Simulation summary

Pb2ZrTiO6 in R3m, interstitial F, in the growth that favours it most, with chemical potentials relative to the elements of -3.17 eV for F
functional: r2SCAN with HSE06 band edges
remark: a lower state may be missing; not checked against measurements
defect formation energy of the -1 charge state for E_F at the valence band edge: 3.62 eV
defect formation energy at mid-gap: 1.68 eV

amorphous In-Ga-Zn oxide (In:Ga:Zn = 2:1:2), O atom (bonded to 3 In; 3.25 Å from the defect) at an O vacancy holding one H (charge -1; as H on metal; the missing O was bonded to 3 In and 1 Ga; nearest metals Ga at 1.6 Å, In at 2.2 Å, In at 2.4 Å, In at 2.5 Å and Ga at 3.4 Å)
functional: HSE06 on r2SCAN geometries
remark: such values missed their lab check; a learned potential made the glass; the structure isn't a minimum in HSE06; it may ionize in a larger cell; metals trap two of the electrons, and in HSE06 such forms are almost never as stable as charge +1
¹⁷O NMR quadrupolar coupling parameter C_Q: 5.70 MHz